{"formula": "ordered Mg0.75Zn0.25Se", "sg": "No. 215", "case": "under an applied pressure of 10 GPa", "xc": "GGA-PBEsol", "lowest optical phonon frequency at Γ (imaginary shown as negative) [1/cm]": 27.10, "ε∞ (isotropic average)": 5.297, "n_avg (long-wavelength limit, mean over directions)": 2.301, "birefringence n∥ − n⊥ relative to the optic axis": 0.000}
{"formula": "Ga2SbP", "sg": "P-4m2", "xc": "GGA-PBEsol", "alloy formation enthalpy from the F-43m parent compounds GaP and GaSb [meV/atom]": 72.13}